{"formula": "InGaB2N4", "sg": "P-42m", "xc": "r²SCAN", "volume per atom [Å³ per atom]": 9.3}
{"formula": "Ge2Sb2S5", "sg": "Cm", "xc": "HSE", "theoretical energy gap [eV]": 0.72}